Simulation summary

- amorphous SiO$_2$ with a surface OH density of 4.1 nm⁻², band of the O-H stretch of OH bonded to Si (2 modes per cell) at the reacting site before the step O-H* + SiMe3(OMe) → O-SiMe2(OMe)* + CH4, cell area 1.5 nm²: PBEsol (remark: not checked against measurements; one small patch, and a learned potential made the glass) IR intensity per cell from the dynamic dipole normal to the surface 120 km/mol